{"compound": "PbZrP2O8", "space_group": "P-3m1", "system": "on the lattice of BaZrP2O8", "method": "LDA", "lowest Γ-point phonon frequency excluding acoustic modes (imaginary reported as negative) [cm^-1]": -84.85}
{"compound": "monoclinic AgRbO2", "space_group": "C2/c", "method": "r2SCAN", "lowest Γ-point phonon frequency excluding acoustic modes (imaginary reported as negative) [cm^-1]": 67.19, "average ε_∞": 3.647, "static refractive index n(0) averaged over directions": 1.910}
{"compound": "Cd4Se3Te", "space_group": "Cm", "method": "r2SCAN", "lowest Γ-point phonon frequency excluding acoustic modes (imaginary reported as negative) [cm^-1]": 30.24}
{"compound": "L21 GaMnCo2", "system": "biaxially strained by +2% in the (111) plane", "method": "PBEsol", "lowest Γ-point phonon frequency excluding acoustic modes (imaginary reported as negative) [cm^-1]": 212.0}
{"compound": "LaAuSe2", "space_group": "Pnnm", "system": "-4.5% biaxial strain in the (010) plane, other dimensions held", "method": "PBEsol", "lowest Γ-point phonon frequency excluding acoustic modes (imaginary reported as negative) [cm^-1]": -31.09}
{"compound": "tetragonal Zr2N2O", "space_group": "I4/mmm", "method": "HSE06", "lowest Γ-point phonon frequency excluding acoustic modes (imaginary reported as negative) [cm^-1]": 176.2}
{"compound": "monoclinic SrOBr", "space_group": "C2/m", "system": "at the lattice parameters of CaOBr", "method": "HSE06+D3", "lowest Γ-point phonon frequency excluding acoustic modes (imaginary reported as negative) [cm^-1]": 62.83}
{"compound": "antiperovskite AuCa3N", "method": "MACE-MPA-0 (machine-learned potential)", "lowest Γ-point phonon frequency excluding acoustic modes (imaginary reported as negative) [cm^-1]": 36.03}